Simulation summary

[r²SCAN ΔSCF on r²SCAN+rVV10 geometries] bare GaN(10-10), surface Ga atom (bonded to 3 N, and to C of the adsorbate; 0.1 Å above the adsorbate-free surface's top heavy atom) beside intact adsorbed Pt(MeCp)Me3, coverage 1.01 per nm² (remark: its lab check passed, but had no case like this; partly dissociated, with a bond stretched by over 18%; its calibration, in a metal, may not carry over; at best metastable, as a reacted form is lower): Ga 2p3/2 core-level binding energy (CLBE, from the surface's pre-adsorption vacuum level, aligned to one measured peak) = 1121.37 eV